Calculated properties

| formula | symmetry | system | theory | result |
|---|---|---|---|---|
| ordered Si0.5Ge0.5 | Pmma | +2.4% biaxial strain in the (100) plane, other dimensions held | DFT (PBEsol) | lowest optical phonon at the zone centre (negative if imaginary) 100.6 cm⁻¹ |
| Pb2SeTe | Pmc21 | +1.5% biaxial strain in the (100) plane | DFT (PBEsol) | lattice constant a 4.394 Å; lattice constant b 4.506 Å; lattice constant c 12.89 Å; density 8.080 g/cm³; mean distance to the nearest neighbour 3.007 Å; shortest distance from Te to its first shell of neighbours 3.124 Å |